* TaZrO₄ (space group P2₁/c, no. 14): r2SCAN plasma frequency 3.09 eV, rms Fermi velocity 3.00 ×10⁵ m/s, resistivity times mean free path 16.4 ×10⁻¹⁶ Ω m², lowest plasma frequency 2.70 eV, highest plasma frequency 3.72 eV, resistivity times mean free path along best axis 11.9 ×10⁻¹⁶ Ω m²
* Cu₈BaP₄ (space group I4/m, no. 87): r2SCAN plasma frequency 3.37 eV, rms Fermi velocity 4.74 ×10⁵ m/s, resistivity times mean free path 21.3 ×10⁻¹⁶ Ω m², lowest plasma frequency 2.69 eV, highest plasma frequency 4.43 eV, resistivity times mean free path along best axis 12.5 ×10⁻¹⁶ Ω m²
* Ni₅As (space group Cmmm, no. 65): r2SCAN plasma frequency 4.11 eV, rms Fermi velocity 2.57 ×10⁵ m/s, resistivity times mean free path 9.70 ×10⁻¹⁶ Ω m², lowest plasma frequency 3.74 eV, highest plasma frequency 4.61 eV, resistivity times mean free path along best axis 7.74 ×10⁻¹⁶ Ω m²
* Co₁₀Mn₄VGe₅ (space group R3̄m, no. 166): r2SCAN plasma frequency 3.00 eV, rms Fermi velocity 3.97 ×10⁵ m/s, resistivity times mean free path 23.0 ×10⁻¹⁶ Ω m², lowest plasma frequency 1.79 eV, highest plasma frequency 3.44 eV, resistivity times mean free path along best axis 17.7 ×10⁻¹⁶ Ω m²